With r2SCAN+rVV10, we obtain for initially clean beta-Si$_3$N$_4$(10$\bar{1}$0) after adsorption of 6.8 × 10¹⁴ HF molecules/cm² (cell area 1.32 nm²) (remark: a rebuilt layer, which a real surface needn't reach; from a provisional projection) a mean ICOHP of the intact back bonds to N before the modification (surface Si bonded to 1 F of the added atoms) of -8.71 eV and a mean ICOHP of the intact back bonds to N after the modification (surface Si bonded to 1 F of the added atoms) of -8.40 eV.
Calculations on initially bare TiN(111), ending in Ti, after replacing 6.5 N per nm² by 3 Cl each (0.93 nm² cell) with r2SCAN+rVV10 (remark: a rebuilt layer, which a real surface needn't reach; from a provisional projection; r2SCAN+rVV10's magnetism here may be an artefact; the slab may be too thin) yield a mean ICOHP of the intact back bonds to N before the modification (lifted surface Ti bonded to 4 Cl of the added atoms) of -3.16 eV and a mean ICOHP of the intact back bonds to N after the modification (lifted surface Ti bonded to 4 Cl of the added atoms) of -3.99 eV.
Calculations on initially clean AlN(10$\bar{1}$0) with 3.2 adsorbed HBr molecules per nm² (cell area 0.93 nm²) with r2SCAN+rVV10 (remark: from a provisional projection) yield a mean ICOHP of the intact back bonds to N before the modification (surface Al bonded to 1 Br of the added atoms) of -6.41 eV and a mean ICOHP of the intact back bonds to N after the modification (surface Al bonded to 1 Br of the added atoms) of -5.53 eV.
With r2SCAN+rVV10, we obtain for initially bare cubic TaN(100), after adsorbing 15.6 Cl per nm² (0.77 nm² cell) (remark: a rebuilt layer, which a real surface needn't reach; from a provisional projection; r2SCAN+rVV10's magnetism here may be an artefact; the slab may be too thin; the starting surface has a lower form) a mean ICOHP of the intact back bonds to N before the modification (surface Ta bonded to 1 Cl of the added atoms) of -3.91 eV and a mean ICOHP of the intact back bonds to N after the modification (surface Ta bonded to 1 Cl of the added atoms) of -3.97 eV.